Ag₃MnF₇ (Cm); r2SCAN+U; volume 13.8 Å³ per atom
gallium monosulfide (GaS) (R3̄m), n-type conduction; r2SCAN + spin-orbit coupling; Seebeck coefficient at 600 K (doping 1e+18 per cm³) -654 μV/K; Seebeck coefficient at 600 K (doping 1e+19 per cm³) -456 μV/K; Seebeck coefficient at 600 K (doping 1e+20 per cm³) -263 μV/K; Seebeck coefficient at 600 K (doping 1e+21 per cm³) -101 μV/K